We ran r2SCAN+rVV10 on Cl-covered InP(110) at a coverage of 5.4 Cl atoms/nm², starting from the clean surface (A = 1.47 nm² per surface cell) (remark: a rebuilt layer, which a real surface needn't reach; from a provisional projection) and found that its mean ICOHP of the intact back bonds to P after the modification (lifted surface In bonded to 2 Cl of the added atoms) is -4.02 eV.